First-principles data

At the r²SCAN level, Ti2W3As4 (space group Cm) shows a colour CIELAB (L*) of 75, a colour CIELAB (a*) of 2, a colour CIELAB (b*) of 2 and a colour CIELAB (C*) of 3.
At the r²SCAN level, Cu2Al (space group Cmcm) shows a colour CIELAB (L*) of 75, a colour CIELAB (a*) of -2, a colour CIELAB (b*) of -8 and a colour CIELAB (C*) of 8.
At the r²SCAN level, ScHfNi2Ga4 (space group Amm2) shows a colour CIELAB (L*) of 76, a colour CIELAB (a*) of 3, a colour CIELAB (b*) of 4 and a colour CIELAB (C*) of 5.
At the r²SCAN level, PaAgSbN (space group P4/nmm) shows a colour CIELAB (L*) of 77, a colour CIELAB (a*) of 1, a colour CIELAB (b*) of 1 and a colour CIELAB (C*) of 1.